Calculated properties

Co2ZrSi2 in I4/mmm, (100) surface, 5.6 Å film by r²SCAN (remark: doubtful: it includes the strain energy of another functional's geometry) -> surface energy 2.8 J/m2
hafnium titanate(100) surface in I-4m2, slab thickness = 3.9 Å by HSEsol -> ionisation energy 8.3 eV
FePd in R-3m, (11-20) surface, 5.3 Å film by PBEsol -> net magnetic moment μ 1.7 μ_B/atom
niobium monohydride(001) surface in I4/mmm, slab thickness = 7.9 Å by LDA -> work function 3.4 eV
AlBNSb in P3m1, neutral Al vacancy, 36 atoms per supercell by PBEsol -> density of states within about 0.4 eV of the Fermi energy 0.103 states/eV per atom
LiAuS in Fddd, neutral Li self-interstitial, 24-atom simulation cell, with respect to the elemental phases by SCAN (remark: doubtful: it includes the strain energy of another functional's geometry) -> E_form 0.2 eV
W2GeSi3 in Imma by PBE -> cell length a 4.608 angstrom, lattice parameter b 9.229 angstrom, c-axis lattice parameter 7.967 angstrom, density ρ 10.29 g/cm^3, mean nearest-neighbor separation 2.616 angstrom, shortest interatomic contact 2.602 angstrom
BiNbC2 in R3m, two-dimensional crystal, 3-layer by optB88-vdW (remark: doubtful) -> work function 5.9 eV
ScCd3 in P63/mmc, (0001) surface, 9.6 Å film by r²SCAN -> mean nearest-neighbor separation 3.022 angstrom, slab thickness d between the centres of the outermost atoms 7.484 angstrom, shortest interatomic contact 3.006 angstrom
Ga3PAsSb(11-20) surface in P3m1, slab thickness = 8.1 Å by PBE -> ionisation energy 4.8 eV
zinc-blende cadmium sulfide(110) surface in F-43m, slab thickness = 18.8 Å by PBE -> calculated E_g^dir 1.326 eV; vs expt.: bulk CdS (sphalerite, F-43m): band gap 2.4 eV
Ta2TiMoS8 in Pmm2 by optB88-vdW -> density of states within about 0.4 eV of the Fermi energy 0.611 states/eV per atom
thorium oxyselenide(100) surface in P4/nmm, slab thickness = 8.0 Å by LDA -> electron affinity 3.2 eV
C40 niobium disilicide(0001) surface in P6422, slab thickness = 6.6 Å by r²SCAN (remark: doubtful: it includes the strain energy of another functional's geometry) -> surface energy 2.4 J/m2
Cs4CdAsP(11-20) surface in R3m, slab thickness = 12.4 Å by PBEsol -> ionisation energy 2.3 eV
CdHgZn3S5 in R3m by rev-vdW-DF2 -> m_e* 0.11 m_e